DFT results

| compound | space group | case | theory | remark | result |
|---|---|---|---|---|---|
| tetragonal PuAl | P4/mmm, No. 123 | - | DFT-PBEsol | - | magnetic moment per atom 2.61 Bohr magnetons per atom |
| monoclinic CaTiGe2O7 | C2, No. 5 | ε_biax = -0.5% in the (001) plane | rigid-ion Morse (force field) | - | strain energy per atom 0.424 meV atom⁻¹; average in-plane stress (tensile positive) -1.060 GPa |
| tetragonal Ca3Mo2O7 | I4/mmm, No. 139 | - | DFT-HSE06 | doubtful: it includes the strain energy of another functional's geometry | formation energy per atom -2.37 eV/atom |
| Hf2NbSb | P4/mmm | - | DFT-r2SCAN | - | formation energy per atom -0.38 eV/atom |
| Mg3Co4Ga | P4/mmm | on the lattice of Mg3Rh4Ga | DFT-PBEsol | - | mean distance to the closest neighbouring atom 2.619 Å; mean radius of the first coordination shell around the cobalt site 2.747 Å |
| Ge2H7N3O2 | P-1 | - | optB86b-vdW | doubtful | hole effective mass mh* harmonically averaged over directions 2.907 mₑ |
| Fe2Pt | Fd-3m | spins up-up-down-down | EV93 | - | density of electronic states g(E) within roughly 0.2 eV on either side of the Fermi level 1.061 states/eV per atom; maximum local spin moment 2.283 μ_B |
| Zr3Se | Cmcm | - | DFT-HSE06 | - | density of electronic states g(E) within roughly 0.2 eV on either side of the Fermi level 0.387 states/eV per atom |